DFT results

formula	space group	case	method	remark	result
monoclinic zirconia	P2₁/c, no. 14	substitutional Ni impurity at the Zr site, charge -2, spin 1, about C1 symmetry, nucleus: O with 2 Zr at 2.00 to 2.03 Å and 1 Ni at 2.04 Å, 2.04 Å from the atom with the most spin	PBEsol on HSE06 geometries	-	isotropic hyperfine interaction with the oxygen-17 nucleus -20.4 MHz; anisotropic ¹⁷O hyperfine coupling constant b (A∥ = a + 2b) -7.79 MHz; ¹⁷O quadrupolar coupling constant C_Q -1.56 MHz; spin-up minus spin-down electron count in the atom's Voronoi cell 0.089 electrons
o-hafnium oxide	Pca2₁, no. 29	defect pair of a substitutional N impurity at the O site and a substitutional N impurity at the O site, charge +3, spin 1/2, on the O site with 3 Hf at a mean 2.10 Å and the O site with 4 Hf at a mean 2.18 Å, about C1 symmetry, nucleus: O with 3 Hf at 1.96 to 2.12 Å, 3.06 Å from the atom with the most spin	r²SCAN on HSE06 geometries	the electron may be partly the host's own; in a test radical the isotropic part was over 25% off the all-electron value	isotropic hyperfine interaction with the oxygen-17 nucleus -3.73 MHz; anisotropic ¹⁷O hyperfine coupling constant b (A∥ = a + 2b) -4.22 MHz
α-Al2O3	R-3c	Au on Al's site, charge -1, spin 1/2, about C1 symmetry, nucleus: O with 3 Al at 1.81 to 1.93 Å and 1 Au at 2.05 Å, 2.05 Å from the atom with the most spin	HSE06 hybrid DFT	-	isotropic hyperfine interaction with the oxygen-17 nucleus -44.4 MHz; anisotropic ¹⁷O hyperfine coupling constant b (A∥ = a + 2b) -19.7 MHz; spin-up minus spin-down electron count in the atom's Voronoi cell 0.108 electrons; s-projected spin magnetization within the atom's PAW sphere 0.006 electrons; p contribution to the site's PAW-sphere spin magnetisation 0.093 electrons
alpha-quartz silica	-	defect pair of a substitutional Zr impurity at the Si site and a substitutional Hf impurity at the Si site, charge +1, spin 1/2, about C1 symmetry, nucleus: O with 1 Hf at 2.08 Å and 1 Zr at 2.19 Å, with the most spin	DD-PBE0 on HSE06 geometries	-	isotropic hyperfine interaction with the oxygen-17 nucleus -51.9 MHz; anisotropic ¹⁷O hyperfine coupling constant b (A∥ = a + 2b) -133 MHz; ¹⁷O quadrupolar coupling constant C_Q -15.9 MHz; spin-up minus spin-down electron count in the atom's Voronoi cell 0.933 electrons
rutile TiO2	P42/mnm	Ru on Ti's site, charge +2, spin 1, about C2 symmetry, nucleus: O with 2 Ti at 1.93 Å and 1 Ru at 2.07 Å, 2.07 Å from the atom with the most spin	PBEsol on HSE06 geometries	-	isotropic hyperfine interaction with the oxygen-17 nucleus 0.80 MHz; anisotropic ¹⁷O hyperfine coupling constant b (A∥ = a + 2b) -1.29 MHz; ¹⁷O quadrupolar coupling constant C_Q -3.25 MHz; spin-up minus spin-down electron count in the atom's Voronoi cell 0.017 electrons
ordered Hf₀.₅Zr₀.₅O₂	Pc, no. 7	defect pair of a substitutional W impurity at the Hf site and a substitutional Sr impurity at the Hf site, polar orthorhombic phase, Hf and Zr in alternate (001) planes, charge +1, spin 1/2, about C1 symmetry, nucleus: O with 2 Hf at 2.02 to 2.15 Å and 1 Zr at 2.16 Å, 4.56 Å from the atom with the most spin	DD-PBE0 on HSE06 geometries	this charge is never the stable one	isotropic hyperfine interaction with the oxygen-17 nucleus -2.95 MHz; anisotropic ¹⁷O hyperfine coupling constant b (A∥ = a + 2b) -3.32 MHz; ¹⁷O quadrupolar coupling constant C_Q 1.51 MHz; spin-up minus spin-down electron count in the atom's Voronoi cell 0.018 electrons
A-lanthanum oxide	-	substitutional Sc impurity at the La site, charge -1, spin 1/2, about Cs symmetry, nucleus: O with 4 La at 2.32 to 2.43 Å, 2.34 Å from the atom with the most spin, mean of 2 alike	HSE06 hybrid DFT	the cell is far too small for this state	isotropic hyperfine interaction with the oxygen-17 nucleus -1.89 MHz; anisotropic ¹⁷O hyperfine coupling constant b (A∥ = a + 2b) -3.71 MHz; ¹⁷O quadrupolar coupling constant C_Q 0.94 MHz; asymmetry parameter η 0.68; spin-up minus spin-down electron count in the atom's Voronoi cell 0.071 electrons; p contribution to the site's PAW-sphere spin magnetisation 0.014 electrons
IGZO	P2/m, no. 10	defect pair of the F interstitial and a substitutional Li impurity at the Zn site, Ga and Zn ordered in rows, charge +1, spin 3/2, about C1 symmetry, nucleus: O with 2 Ga at 1.83 to 2.05 Å and 1 Zn at 2.21 Å, with the most spin	PBEsol on HSE06 geometries	-	isotropic hyperfine interaction with the oxygen-17 nucleus -9.26 MHz; anisotropic ¹⁷O hyperfine coupling constant b (A∥ = a + 2b) -24.4 MHz; ¹⁷O quadrupolar coupling constant C_Q -5.99 MHz; spin-up minus spin-down electron count in the atom's Voronoi cell 0.479 electrons
zinc oxide	-	defect pair of the O vacancy and a substitutional S impurity at the O site, charge +1, spin 1/2, about Cs symmetry, nucleus: O with 4 Zn at 1.94 to 1.99 Å, 4.73 Å from the atom with the most spin, mean of 2 alike	PBEsol on HSE06 geometries	this charge is never the stable one	isotropic hyperfine interaction with the oxygen-17 nucleus -13.2 MHz; anisotropic ¹⁷O hyperfine coupling constant b (A∥ = a + 2b) -3.21 MHz; ¹⁷O quadrupolar coupling constant C_Q -0.83 MHz; spin-up minus spin-down electron count in the atom's Voronoi cell 0.022 electrons
magnesium oxide	-	substitutional vanadium impurity at the Mg site, charge 0, spin 3/2, about Oh symmetry, nucleus: O with 5 Mg at 2.08 to 2.11 Å and 1 V at 2.14 Å, 2.14 Å from the atom with the most spin, mean of 6 alike	DD-PBE0 on HSE06 geometries	-	isotropic hyperfine interaction with the oxygen-17 nucleus 1.12 MHz; anisotropic ¹⁷O hyperfine coupling constant b (A∥ = a + 2b) 0.89 MHz; ¹⁷O quadrupolar coupling constant C_Q -0.61 MHz; spin-up minus spin-down electron count in the atom's Voronoi cell 0.044 electrons
HfSiO4	I41/amd	Al on Si's site next to F on O's site, charge +1, spin 1/2, about C1 symmetry, nucleus: O with 1 Si at 1.63 Å and 2 Hf at 2.11 to 2.31 Å, 2.76 Å from the atom with the most spin	DD-PBE0 on HSE06 geometries	-	isotropic hyperfine interaction with the oxygen-17 nucleus -5.18 MHz; anisotropic ¹⁷O hyperfine coupling constant b (A∥ = a + 2b) -6.06 MHz; ¹⁷O quadrupolar coupling constant C_Q 3.03 MHz; spin-up minus spin-down electron count in the atom's Voronoi cell 0.032 electrons
rutile tin dioxide	-	defect pair of the Sn vacancy and a substitutional Ta impurity at the Sn site, charge -2, spin 1/2, about C1 symmetry, nucleus: O with 3 Sn at 2.07 to 2.08 Å, 2.63 Å from the atom with the most spin	DD-PBE0 on HSE06 geometries	-	isotropic hyperfine interaction with the oxygen-17 nucleus -12.4 MHz; anisotropic ¹⁷O hyperfine coupling constant b (A∥ = a + 2b) -11.3 MHz; ¹⁷O quadrupolar coupling constant C_Q 5.86 MHz; spin-up minus spin-down electron count in the atom's Voronoi cell 0.060 electrons
bixbyite indium oxide	-	substitutional Be impurity at the In site, charge +1, spin 1, on the In site with 6 O at a mean 2.19 Å, about C1 symmetry, nucleus: O with 3 In at 2.14 to 2.27 Å, with the most spin, mean of 2 alike	r²SCAN on HSE06 geometries	a lower, rearranged state exists; in a test radical the isotropic part was over 25% off the all-electron value	isotropic hyperfine interaction with the oxygen-17 nucleus -46.5 MHz; anisotropic ¹⁷O hyperfine coupling constant b (A∥ = a + 2b) -57.1 MHz
cubic Y2O3	Ia-3	Ge on Y's site next to N on O's site, charge +1, spin 1/2, on the Y site with 6 O at a mean 2.28 Å, about C1 symmetry, nucleus: O with 4 Y at 2.25 to 2.32 Å, 3.12 Å from the atom with the most spin	HSE06 hybrid DFT	-	isotropic hyperfine interaction with the oxygen-17 nucleus -1.74 MHz; anisotropic ¹⁷O hyperfine coupling constant b (A∥ = a + 2b) -1.70 MHz; ¹⁷O quadrupolar coupling constant C_Q -0.92 MHz; asymmetry parameter η 0.61; spin-up minus spin-down electron count in the atom's Voronoi cell 0.009 electrons; p contribution to the site's PAW-sphere spin magnetisation 0.007 electrons
monoclinic gallium oxide	-	substitutional Ag impurity at the Ga site, charge 0, spin 1, on the Ga site with 6 O at a mean 2.00 Å, about Cs symmetry, nucleus: O with 2 Ga at 1.83 to 1.93 Å and 1 Ag at 2.11 Å, 2.11 Å from the atom with the most spin, mean of 2 alike	DD-PBE0 on HSE06 geometries	-	isotropic hyperfine interaction with the oxygen-17 nucleus -34.8 MHz; anisotropic ¹⁷O hyperfine coupling constant b (A∥ = a + 2b) -19.7 MHz; ¹⁷O quadrupolar coupling constant C_Q 6.11 MHz; spin-up minus spin-down electron count in the atom's Voronoi cell 0.229 electrons
hexagonal germanium dioxide	-	substitutional Y impurity at the Ge site, charge +2, spin 3/2, about C1 symmetry, nucleus: O with 1 Ge at 1.83 Å and 1 Y at 2.27 Å, 2.92 Å from the atom with the most spin	r²SCAN on HSE06 geometries	a lower, rearranged state exists; a state with opposed spins is lower; the ground state is unsure; in a test radical the isotropic part was over 25% off the all-electron value	isotropic hyperfine interaction with the oxygen-17 nucleus -30.2 MHz; anisotropic ¹⁷O hyperfine coupling constant b (A∥ = a + 2b) -39.8 MHz